Simulation summary

Within detailed balance with unit sticking on r2SCAN+rVV10//rev-vdW-DF2, SiF4(ads) on IrSi(011) (b < a < c setting) with outermost Si layer (remark: the same calculation in rev-vdW-DF2 missed its lab check on binding energies) is found to have a log10 k_des (s⁻¹) at 200 °C of 11.8, a log10 k_des (s⁻¹) at 300 °C of 12.2 and a log10 k_des (s⁻¹) at 400 °C of 12.5.

Within r2SCAN on HSE06 geometries, the F_{O}–F_{i} complex in monoclinic IGZO (InGaZnO4) (P2/m) (Ga and Zn ordered in rows, charge +2, spin 1, on the O site with 2 Ga and 2 Zn at a mean 1.99 Å, about C1 symmetry, nucleus: F with 1 Ga at 1.84 Å, part of the defect, 5.86 Å from the atom with the most spin) (remark: the defect's images may have set the spin's place; in a test radical the isotropic part was over 25% off the all-electron value) is found to have a Fermi contact hyperfine constant for ¹⁹F of 0.05 MHz and an anisotropic hf coupling A_aniso of ¹⁹F (A∥ = A_iso + 2A_aniso) of -0.99 MHz.

tetragonal yttrium aluminum carbide (Y5Al3C4) (P4/mbm) (r2SCAN-optimized geometry) was studied in r2SCAN + spin-orbit coupling + Boltzmann transport with a constant mean free path (remark: the same calculation in r2SCAN missed its lab check), where its ordinary low-field Hall coefficient RH for B ∥ a at 295 K (negative for electrons) equals -5.19 ×10⁻¹⁰ m³/C, its weak-field ordinary Hall constant at 295 K for a c-axis field (positive if hole-like) equals -12.6 ×10⁻¹⁰ m³/C and its ordinary ⟨RH⟩ (295 K, B → 0, orientation average) equals -7.66 ×10⁻¹⁰ m³/C.

Zn_i in amorphous ZrO2 (EF − E_VBM = Eg/2) was studied in PBEsol on r2SCAN geometries (remark: not checked against measurements; a learned potential made the glass), where its most stable charge state equals 2 e.

Within rev-vdW-DF2, an ordered monolayer of the phosphonic acid C11H26NO3P (R-PO(OH)2 → RPO3H* + H*, R = 11-aminoundecyl, H* on a surface anion) on bare Cu2O(111) (3.23 molecules per nm², 1 per cell) (remark: this kind of calculation missed its lab check; such changes were mostly too negative; a non-stoichiometric surface may be more stable; includes a rearrangement of the surface) is found to have a work function shift ΔΦ on coating (vacuum-level step, excluding band bending) of -1.65 eV.

the gas-phase dissociative electron attachment e⁻ + HiPr-amd → CH3CHNC(CH3)NHCH(CH3)2 + CH3⁻ (parent molecule: N,N'-diisopropylacetamidine) was studied in r2SCAN-D4//ωB97X-D3(BJ) (remark: not checked against measurements), where its thermochemical onset at 0 K equals 2.86 eV.

Within r2SCAN + a Boltzmann size-effect model, orthorhombic gallium (Ga) (Cmcm) (J ⟂ [1-10] within the (111) surface plane, single crystal, Fuchs-Sondheimer-type diffuse surfaces with p = 0) (remark: not checked against measurements; the lattice has imaginary phonons at 295 K in one or more functionals) is found to have a square-wire resistivity at 295 K and 5 nm linewidth of 23.7 micro-ohm cm, a square-wire resistivity at 295 K and 10 nm linewidth of 16.3 micro-ohm cm and a square-wire resistivity at 295 K and 20 nm linewidth of 12.6 micro-ohm cm.

Within PBEsol on r2SCAN geometries, Zn substituting for Hf at the I2 intrinsic stacking fault on (0001) in hexagonal hafnium (Hf) (P6_3/mmc) (remark: not checked against measurements) is found to have a ΔE_seg (site adjacent to the fault plane, nearest position, negative = segregation favored) of -0.183 eV.

Within PBE0-D3(BJ)//ωB97X-D3(BJ), the gas-phase ion-pair formation e⁻ + InMe(NiPr2) → In(NiPr2)⁺ + CH3⁻ + e⁻ (remark: not checked against measurements) is found to have a thermochemical onset at 0 K of 7.32 eV.

Within RPBE//rev-vdW-DF2, the Al(CH3CH(CH2)CH3)2F surface species on the Al-terminated (110) facet of Al3Ta (remark: the same calculation in rev-vdW-DF2 missed its lab check) is found to have an adsorbate binding energy (negative = attractive) of -0.49 eV and an E_form using solid Al and CH4, HF and H2 gases as references of 4.54 eV.

the dissociative attachment of a free electron to SFCl (gas phase, products SCl⁻ and F) was studied in CCSD(T)//ωB97X-D3(BJ) (remark: not checked against measurements), where its thermochemical onset at 0 K equals 0.99 eV.

Within DLPNO-CCSD(T)/CBS//B3LYP-D4 plus ωB97M-V/SMD solvation, H3O⁺-assisted hydrolysis of Si(OH)3–OSiH3 (a cluster mimicking SiO2) at the Si–O bond in water (3 added explicit waters, c(etchant) = 1 mol/L, along the associative path) (remark: this method missed its lab check; probably too high, as the hydronium must stay beside the bond) is found to have a Gibbs energy of activation at 25 °C taken as the largest increase from the reactants or any preceding minimum of 91.8 kJ mol⁻¹ and a log₁₀(k_TST/s⁻¹) per bond (25 °C, [etchant] = 1 M) of -3.3.

a vacuum-separated HfO2 (100) slab containing 6 cation layers and constructed from the monoclinic structure (space group P21/c) (adsorbate density 1 NH3/27 Å² on each face) was studied in r2SCAN+rVV10 (remark: not checked against measurements), where its expansion (+) or contraction (−) of the 1–2 cation layer spacing relative to bulk (numbering starts at the outermost layer, both faces averaged) equals -1.6 %, its expansion (+) or contraction (−) of the 2–3 cation layer spacing relative to bulk (numbering starts at the outermost layer, both faces averaged) equals 0.1 % and its expansion (+) or contraction (−) of the 3–4 cation layer spacing relative to bulk (numbering starts at the outermost layer, both faces averaged) equals -0.4 %.

A Ga atom (bonded to 4 O; 2.46 Å from the defect) at interstitial H (charge +1; as a hydroxyl; nearest metals Ga at 2.5 Å, Ga at 2.5 Å, Ga at 2.7 Å, Ga at 2.8 Å and Ga at 3.1 Å) in a-InGaO (In:Ga = 1:5) was studied in r²SCAN (remark: such values missed their lab check; a learned potential made the glass), where its ⁷¹Ga C_Q equals -16.7 MHz and its EFG tensor asymmetry equals 0.86.

Within RPBE ΔSCF on r2SCAN+rVV10 geometries, a Se atom (bonded to 2 C) of gaseous diethylselenium (SeEt2) (isolated molecule) (remark: its lab check passed, but lacked some of these elements) is found to have a Se 3d5/2 BE shift from Se with 2 bonded H neighbors in H2Se vapor of -1.70 eV.

Within ωB97M-V/SMD//B3LYP-D4 with no outer waters, the aqueous complexation reaction [In(H2O)6]3+ + C6H5N3 = [In(C6H5N3)(H2O)5]3+ + H2O (ligand, in any protonation state: benzotriazole) (remark: this method missed its lab check; the method's mean absolute error on like measurements is 8.1 log units) is found to have a common logarithm of the equilibrium binding constant at 25 °C of 0.4 and a standard Gibbs energy of reaction (ΔrG°) at 25 °C of -2.3 kJ mol⁻¹.

monoclinic niobium palladium sulfide (Nb2PdS6) (C2/m) (r2SCAN-optimized geometry with lattice parameters b < c < a) was studied in r2SCAN + Boltzmann transport with a constant mean free path (remark: this method missed its lab check; without dispersion, so weakly bound layers or chains may lie too far apart; it has a gap, or nearly one, in some functional, so may be no metal; the mean Hall coefficient's sign depends on the scattering that is assumed; so anisotropic that a polycrystal's value can lie far from the mean; numerically unsure, as it hardly conducts in one direction), where its ordinary ⟨RH⟩ (295 K, B → 0, orientation average) equals -24.2 ×10⁻¹⁰ m³/C.

The reaction PH2(tBu) → PH(tBu)* + H* (opening one of the surface's Si-Si bonds; PH2(tBu) = (tert-butyl)phosphine) on dimerized Si(100)-(2×1) surface saturated with one H atom per dimer atom (slab cell with a surface area of 1.18 nm²) was studied in rev-vdW-DF2//r2SCAN+rVV10 (remark: r2SCAN+rVV10 missed its lab check on barriers), where its reaction barrier from the adsorbed state equals 1.07 eV and its ETS relative to the separated reactants equals 0.74 eV.

Within r²SCAN, an O atom (bonded to 2 In, 1 Ga and 1 Zn; 3.52 Å from the defect) at interstitial H (charge -1; as a hydroxyl; nearest metals In at 2.6 Å, In at 2.6 Å, In at 2.7 Å, Ga at 2.8 Å and In at 2.8 Å) in a-InGaZnO (In:Ga:Zn = 2:2:1) (remark: such values missed their lab check; a learned potential made the glass; it may ionize in a larger cell; metals trap two of the electrons, and in HSE06 such forms are almost never as stable as charge +1) is found to have a C_Q (e²qQ/h) of ¹⁷O of 3.68 MHz and an EFG tensor asymmetry of 0.40.

Within ωB97M-V/SMD//B3LYP-D4 with 12 explicit outer waters plus a DLPNO-CCSD(T) correction found without them, the addition of H⁺ and Cl⁻ to neutral [TaCl(OH)4(H2O)] in water to form [TaCl2(OH)3(H2O)] with elimination of H2O (remark: not checked against measurements, and ωB97M-V/SMD's mean absolute error on binding constants is 1.8 log units) is found to have a log10 equilibrium constant (25 °C) of -2.5.

An O atom (bonded to 3 Ti at 2.05 to 2.36 Å and 1 Hf at 2.08 Å; 2.1 Å from the defect's centre; 1.3 Å outside the electrode's outer plane that the polarization points towards) at interstitial H (2.5 Å into the orthorhombic Hf0.5Zr0.5O2 from the electrode's outer plane that the polarization points towards) in a stack of orthorhombic Hf0.5Zr0.5O2 between TiN(111) electrodes with 5.6 more O per nm² was studied in LAK ΔSCF on r2SCAN geometries (remark: atoms' shifts narrowly missed their lab check; one small model of the interface; the oxide has a head-to-head domain wall; the oxide's binding energies are probably too high), where its O 1s core-electron binding energy (CEBE) from the Fermi level, with one-line calibration to experiment equals 531.45 eV.

Within r²SCAN, an O atom (bonded to 1 In and 3 Zn; 2.72 Å from the defect) at an O vacancy (charge +2; the missing O was bonded to 4 Zn; nearest metals Zn at 2.4 Å, Zn at 2.5 Å, Zn at 2.5 Å, Zn at 2.6 Å and Zn at 2.8 Å) in a-InZnO (In:Zn = 1:3) (remark: such values missed their lab check; a learned potential made the glass) is found to have a C_Q (e²qQ/h) of ¹⁷O of 1.43 MHz and an EFG tensor asymmetry of 0.42.

Within optB88-vdW//PBE0-D3(BJ), the gas-phase reaction cymene → cyclo[C(CH3)CHCHC(CHCH3)CHCH] + CH3 (cymene: p-cymene) is found to have an enthalpy of reaction at 298 K of 296.7 kJ mol⁻¹.

A Ga atom (neighbours O at 1.83, 1.84 and 1.97 Å; nearest metal Zn at 2.70 Å; 1.96 Å from the defect) with the most spin in its sphere at an O vacancy (charge +1; the missing O was bonded to 3 Ga; nearest metals Ga at 1.5 Å, Ga at 2.0 Å, Ga at 2.9 Å, Zn at 3.4 Å and Ga at 3.5 Å) in a-GaZnO (Ga:Zn = 2:1) was studied in HSE06 on r2SCAN geometries (remark: a learned potential made the glass; this form is never the stable one in HSE06), where its local s spin magnetization inside the PAW sphere equals 0.061 electrons, its p-orbital spin population in the atom's PAW sphere equals 0.095 electrons and its on-site d spin population (PAW sphere) equals 0.013 electrons.

The Cl_{C}–N_{i} complex in 4H-silicon carbide (4H structure, net charge 0, Cs-symmetric geometry) was studied in HSE06 at r2SCAN's lattice, where its ⟨d(N–Si)⟩ over 2 Si neighbors of the defect N equals 1.694 angstrom.

Within r²SCAN, an O atom (bonded to 2 Ga and 1 Zn; 3.02 Å from the defect) at an O vacancy holding one H (charge +1; as H on metal; the missing O was bonded to 3 Ga; nearest metals Ga at 1.8 Å, Ga at 2.3 Å, Ga at 2.8 Å, Ga at 3.0 Å and Ga at 3.1 Å) in amorphous In-Ga-Zn oxide (In:Ga:Zn = 1:4:1) (remark: not checked against measurements; a learned potential made the glass; without the cell's charged background, about 0.2 eV higher per unit of positive charge; with the core hole its sign may differ) is found to have an O 1s BE shift (initial state only) vs. mean O BE of the defect-free film of -0.37 eV and an initial-state O 1s core-level binding energy shift relative to the same atom in the defect-free structure of 0.08 eV.

A Na_{i} center in monoclinic ordered Ga0.125Al0.875N (Cm) (ordered alloy, chemical potentials referenced to the elemental phases) was studied in HSE06 (remark: a lower state may be missing; not checked against measurements), where its formation energy ΔEf with the Fermi level at the center of the bandgap equals 4.51 eV, its equilibrium charge state for a mid-gap Fermi level equals 1 e and its formation energy at the VBM for charge state +1 equals 1.90 eV.

one adsorbed Mo atom on an Rh(110) substrate was studied in transition-state theory on r2SCAN+rVV10 with PBEsol's prefactor (remark: this method missed its lab check on barriers; the adatom is metastable, as it's lower once it enters or rearranges the surface; the slab's magnetism may be an artefact), where its hopping rate per path in the easiest direction at 25 °C equals 1.8e+06 s⁻¹, its hopping rate per path in the easiest direction at 100 °C equals 3e+07 s⁻¹, its hopping rate per path in the easiest direction at 250 °C equals 7.2e+08 s⁻¹ and its hopping rate per path in the easiest direction at 400 °C equals 4.2e+09 s⁻¹.

The reaction N-Zr(C5H5)(NMe2)2* + NH3 → N-Zr(C5H5)(NH2)(NMe2)* + HNMe2 (co-reactant's ligand exchange; following N-H* + ZrCp(NMe2)3 → N-Zr(C5H5)(NMe2)2* + HNMe2; the grafted Zr is bonded to one NH of the surface) on β-Si3N4(0001) with mixed NH2 (6.0 per nm²) and NH (6.0 per nm²) termination (lateral cell area of 1.50 nm²) was studied in transition-state theory on ωB97M-V//r2SCAN+rVV10 (remark: r2SCAN+rVV10 missed its lab check on barriers), where its log10 of the gas-surface reaction rate in s⁻¹ per free site at a reactant gas pressure of 1 Torr and 100 °C equals -3.7, its log10 of the gas-surface reaction rate in s⁻¹ per free site at a reactant gas pressure of 1 Torr and 200 °C equals -2.5, its log10 of the gas-surface reaction rate in s⁻¹ per free site at a reactant gas pressure of 1 Torr and 300 °C equals -1.7, its log10 of the gas-surface reaction rate in s⁻¹ per free site at a reactant gas pressure of 1 Torr and 400 °C equals -1.1, its log10 k (s⁻¹) for barrier crossing from the adsorbed state, 100 °C equals 3.7 and its log10 k (s⁻¹) for barrier crossing from the adsorbed state, 200 °C equals 5.7.

B-doped wurtzite Al0.75Sc0.25N with B on 8.33% of cation sites (single-domain (0001) epitaxial film, +2% biaxial strain, alloy modeled by one Al32Sc12B4N48 SQS) was studied in PBEsol (remark: not checked against measurements), where its piezoelectric stress constant e33 equals 3.07 C/m2, its piezoelectric stress constant e31 equals -0.55 C/m2, its piezoelectric stress constant e15 equals -0.13 C/m2 and its piezoelectric stress constant e31,f of a clamped thin film equals -2.61 C/m2.

Within LDA, tetragonal (P42/nmc) ZrO2 with Al on 6.25% of the cation sites and compensating vacancies on 1.56% of the O sites (clamped to the polar phase's (111) plane at -3% biaxial strain, in its own lowest orientation, one quasi-random Zr30Al2O63 cell) (remark: not checked against measurements) is found to have a calculated energy band gap (counting any defect levels) of 3.88 eV.

one F atom replacing one O atom in amorphous In-Ga-Zn oxide (In:Ga:Zn atomic ratio 10:1:1) (O site originally coordinated by four In atoms at 2.15, 2.15, 2.21 and 2.21 Å) was studied in r²SCAN (remark: a learned potential made the glass; not checked against measurements; one site in one model; in a larger cell the conduction band may take its electrons), where its Ec − ε(+/−) equals -2.06 eV.